orthorhombic Tm4Ge3Si (Pmm2, #25) by DFT-r2SCAN => crystal density 9.01 g/cm^3, formation energy ΔEcp relative to the most competing phases 6 meV per atom, density of states at the Fermi energy 0.40 per eV per atom
tetragonal La16SnSi11 (P-4, #81) by DFT-r2SCAN => crystal density 5.32 g/cm^3, formation energy ΔEcp relative to the most competing phases 6 meV per atom, crystal binding energy relative to isolated atoms 4.97 eV atom⁻¹, density of states at the Fermi energy 0.03 per eV per atom